Calculated properties

We ran r²SCAN+D3(BJ) on rhombohedral TaS₂ in No. 166 and found that its density of states within about 0.2 eV of the Fermi level is 0.505 states/eV per atom and its mean Fermi velocity is 5.301 10⁵ m/s.
When Ta3NbW2C3 in P3m1 is calculated with PET-OMat-S (machine-learned potential) (remark: without LO-TO splitting), the highest zone-center phonon is 651 cm-1.
We ran r²SCAN on rhombohedral Pb₂Cd₃STe₄ in No. 160 (remark: doubtful: two programs disagree under PBEsol) and found that its hole mass (harmonic mean over directions) is 1.769 m_e.
We ran HSE06 on triclinic MgBeSn₂P₂As₂ in No. 1 and found that its computed band gap is 1.5 eV.
We ran Stillinger-Weber (force field) on rhombohedral HgCd₄STe₄ in No. 160 ((0001) biaxial strain, ε = +1.6%) and found that its energy relative to the unstrained cell is 4.330 meV/atom and its mean in-plane stress, positive in tension is 1.334 GPa.
When tetragonal LaPtZnAl₂ in No. 107 is calculated with r²SCAN-L, the density of states within about 0.2 eV of the Fermi level is 0.553 states/eV per atom.
We ran r²SCAN on orthorhombic In₃AlP₂Sb₂ in No. 35 (remark: without LO-TO splitting) and found that its highest zone-center phonon is 362 cm-1.
We ran r²SCAN on Ti2TaAl3 in P2/m and found that its density of states within about 0.4 eV of the Fermi level is 0.638 states/eV per atom.
We ran HSE12 on Cd4SSeTe2 in P3m1 and found that its computed band gap is 1.3 eV.
When tetragonal ScNb₂Si in No. 123 is calculated with optB88-vdW (remark: doubtful), the mean Fermi velocity is 3.008 10⁵ m/s.
We ran MACE-MPA-0 (machine-learned potential) on Pd2In3 in P-3m1 (+1.2% uniaxial strain along [0001]) and found that its lowest optical phonon at the zone centre (negative if imaginary) is 78.24 cm⁻¹.
We ran r²SCAN+D3(BJ) on orthorhombic TiO₃ in No. 63 and found that its lowest optical phonon at the zone centre (negative if imaginary) is 143.4 cm⁻¹.
When Hf2InN in R3m is calculated with LDA (remark: doubtful: it includes the strain energy of another functional's geometry), the formation energy is -1.3 eV/atom.
We ran CAM-B3LYP on InGaBAs3 in Cm and found that its computed smallest direct gap is 3.313 eV.
We ran GGA-PBEsol on cubic LaCu₄In in No. 216 (remark: without LO-TO splitting) and found that its highest zone-center phonon is 228 cm-1.
We ran r²SCAN on trigonal Sc₃C₂ in No. 164 (pressure: 15 GPa) and found that its lattice constant a is 3.386 Å, its lattice constant c is 6.688 Å, its density is 3.972 g/cm³, its mean distance to the nearest neighbour is 2.208 Å, its shortest distance from Sc to its first shell of neighbours is 2.160 Å and its longest distance from Sc to its first shell of neighbours is 2.400 Å.